Computed values

[LAK on r²SCAN geometries] amorphous InGaZnO4, O atom (bonded to 1 Ga and 2 Zn; 2.00 Å from the defect) at interstitial H (charge +1; as a hydroxyl; nearest metals Ga at 2.5 Å, Ga at 2.6 Å, In at 2.6 Å, Ga at 2.9 Å and Zn at 3.1 Å) (remark: such values missed their lab check; a learned potential made the glass): quadrupole coupling C_Q of ¹⁷O = 3.94 MHz